DFT results

## ZrMo4 (I4/m), (100) surface plane, 3.6 Å thick layer
DFT-r2SCAN results
vacuum work function: 4.25 eV

## AuSbTe (C2/c), (110) surface plane, 12.6 Å thick layer
DFT-r2SCAN results
VBM depth below vacuum: 4.86 eV

## V2ZnN (P6_3/mmc), (10-10) surface plane, 5.0 Å thick layer
r2SCAN+rVV10 results
vacuum work function: 4.11 eV

## Ra2LuMoO6 (I4/mmm)
DFT-r2SCAN results
a-axis length: 5.944 Å
c-axis lattice parameter: 8.404 Å